At the DFT-r2SCAN level, Nd(OH)₂Cl (P2₁/m) shows a highest LO frequency of the IR-active modes of 3770 1/cm.